Calculated properties

Formula & Symmetry & Functional & Result \\
\hline
Rb$_2$LiMnCl$_5$ & Cmc2$_1$, No. 36 & r²SCAN+U+rVV10 & ΔE$_f$ -1.98 eV per atom \\
Sc3Co8Zn & R3m & DFT-r2SCAN & number of electrons in occupied 3d states per Sc atom 2.0; DOS-weighted average of E − E$_F$ over occupied Sc 3d states -2.31 eV; number of electrons in occupied 3d states per Co atom 7.8; DOS-weighted average of E − E$_F$ over occupied Co 3d states -2.65 eV; number of electrons in occupied 3d states per Zn atom 10; DOS-weighted average of E − E$_F$ over occupied Zn 3d states -7.38 eV \\
CaSc$_2$Zn$_9$ & R$\bar{3}$m, No. 166 & DFT-r2SCAN & ΔE$_f$ -0.34 eV per atom \\
TiRuCl6 & P31m & r²SCAN+U+rVV10 & minimum Ti–Cl interatomic distance 2.33 Å; minimum Ru–Cl interatomic distance 2.37 Å \\